{"compound": "cubic diamond (C)", "system": "magnesium-beryllium pair (Mg_{C}–Be_{C}), charge +1, spin 1/2, about Cs symmetry, nucleus: C with 4 C at 1.53 to 1.54 Å, 2.38 Å from the atom with the most spin, mean of 2 alike", "method": "PBEsol on HSE06 geometries", "isotropic ¹³C hyperfine coupling a [MHz]": 15.8, "axial ¹³C hyperfine coupling b (A∥ = a + 2b) [MHz]": 4.05, "net spin on the atom (in its Voronoi cell) [electrons]": 0.029}
{"compound": "4H-SiC", "system": "titanium-magnesium pair (Ti_{Si}–Mg_{Si}), 4H polytype, charge 0, spin 1, on the quasi-cubic site of Si and the quasi-cubic site of Si, about C1 symmetry, nucleus: C with 3 Si at 1.83 to 1.85 Å and 1 Mg at 2.12 Å, 3.43 Å from the atom with the most spin", "method": "hybrid DFT (HSE06)", "remark": "the ground state is unsure", "isotropic ¹³C hyperfine coupling a [MHz]": 15.6, "axial ¹³C hyperfine coupling b (A∥ = a + 2b) [MHz]": 12.4, "net spin on the atom (in its Voronoi cell) [electrons]": 0.258, "net s spin on the atom (in its PAW sphere) [electrons]": 0.009, "net p spin on the atom (in its PAW sphere) [electrons]": 0.143}